Calculated properties

tetragonal Ta4FeCu3 [P4/mmm], keeping the Zr4FeCu3 lattice
functional: optB88-vdW
net magnetic moment μ: 0.2 Bohr magnetons per atom

tetragonal Cs2KMoBrCl5 [I4mm]
functional: DFT (PBEsol)
net magnetic moment μ: 0.3 Bohr magnetons per atom

MgNi2Ga [Fm-3m], on the lattice of MgPd2Ga
functional: r2SCAN meta-GGA
remark: doubtful
net magnetic moment μ: 0.2 Bohr magnetons per atom

hexagonal chromous sulfide [P6_3/mmc], +2.4% (0001) biaxial strain
functional: DFT (PBEsol)
net magnetic moment μ: 0.0 Bohr magnetons per atom

tetragonal K3MnCl5 [I4/mcm], FM ordering
functional: MGGAC
net magnetic moment μ: 0.6 Bohr magnetons per atom

TlMnF3 [Pm-3m], -2% uniaxial strain along [001]
functional: B3PW91
net magnetic moment μ: 0.0 Bohr magnetons per atom

magnesiochromite (magnesium chromite)
functional: DFT (PBEsol)
remark: not the ground state
net magnetic moment μ: 0.9 Bohr magnetons per atom

tetragonal MnPtNi2 [P4/mmm], under 2.5 GPa
functional: BEEF-vdW
net magnetic moment μ: 1.3 Bohr magnetons per atom

orthorhombic Cr2OSBr2 [Pmmn], under 1.5 GPa
functional: r2SCAN+rVV10
net magnetic moment μ: 1.0 Bohr magnetons per atom

trigonal V4S5Se2Te [P3m1]
functional: rev-vdW-DF2
net magnetic moment μ: 0.3 Bohr magnetons per atom

triclinic C12H11Cl3CoN6 [P-1], under 3 GPa
functional: OFR2
net magnetic moment μ: 0.1 Bohr magnetons per atom

monoclinic Na3CrH6 [C2/m], -1.5% biaxial (001) strain at constant perpendicular cell length
functional: DFT-LDA
net magnetic moment μ: 0.3 Bohr magnetons per atom

NbAu2Co [P4/mmm], on the lattice of NbIr2Co
functional: HSE06 hybrid DFT
net magnetic moment μ: 0.6 Bohr magnetons per atom

γ′-TiCo3, uniaxial [111] strain of -1.5%
functional: r2SCAN meta-GGA
remark: doubtful
net magnetic moment μ: 0.7 Bohr magnetons per atom

monoclinic FeBi2F8 [C2/m], +1.5% (001) biaxial strain
functional: r2SCAN+rVV10
net magnetic moment μ: 0.4 Bohr magnetons per atom

Ru2CoPtNi2 [P4mm], on the lattice of Fe2CoPtNi2
functional: DFT (PBEsol)
net magnetic moment μ: 0.2 Bohr magnetons per atom

cubic TiAg [Pm-3m]
functional: DFT-LDA
net magnetic moment μ: 0.4 Bohr magnetons per atom

cubic ZrRuCo4 [F-43m], +2% (001) biaxial strain
functional: DFT-LDA
net magnetic moment μ: 1.0 Bohr magnetons per atom

tetragonal NpSn3 [P4/mmm]
functional: DFT-LDA
net magnetic moment μ: 0.0 Bohr magnetons per atom

tetragonal MnPt3 [P4/mmm]
functional: DFT (PBEsol)
remark: not the ground state
net magnetic moment μ: 0.9 Bohr magnetons per atom
experimental value: MnPt3 (Cu3Au type, Pm-3m): saturation moment per atom 1.03 μB (77 K)

cubic BaCuTiH6 [F-43m]
functional: AM05
net magnetic moment μ: 0.1 Bohr magnetons per atom

tetragonal Rb2FeBr5 [I4mm]
functional: TM
remark: not the ground state
net magnetic moment μ: 0.6 Bohr magnetons per atom

cubic MnPtNiGa [F-43m], under 12 GPa
functional: r2SCAN meta-GGA
net magnetic moment μ: 1.1 Bohr magnetons per atom

cubic CrIr3 [Pm-3m]
functional: WC
net magnetic moment μ: 0.3 Bohr magnetons per atom